Computed values

Task: estimate the r2SCAN result for Sr2Bi2Ti2OF2 in No. 139 (remark: metallic, and in good metals electrons carry most of the heat).
Answer: bulk over shear modulus 1.71, longitudinal sound speed 4.24 km/s, transverse sound speed 2.43 km/s, mean sound speed 2.70 km/s, Debye temperature 294 K and minimum lattice thermal conductivity 0.68 W/(m K)

Task: estimate the r2SCAN result for ScTiTaO6 in No. 102.
Answer: electrons per atom (filled shells, Sc 3d) 1.1, band centre from the valence band top (filled shells, Sc 3d) -3.16 eV, electrons per atom (filled shells, Ti 3d) 1.9, band centre from the valence band top (filled shells, Ti 3d) -3.59 eV, electrons per atom (filled shells, Ta 5d) 2.3 and band centre from the valence band top (filled shells, Ta 5d) -4.10 eV